First-principles data

The band of the skeletal bend at CH bonded to two C and Ru (2 modes per cell) at the reacting site before the step O-Ru(C5H5)(CO)2* + H2O → O-Ru(OH)(CO)2* + CpH (earlier: RuCpEt(CO)2 binds at O-H and loses Et as C2H6) on Q³ α-cristobalite SiO2(101) surface (4.9 SiOH nm⁻²) (A_cell = 1.6 nm²) was studied in r²SCAN+rVV10, where its assigned motion's contribution to the vibrational band equals 59 %.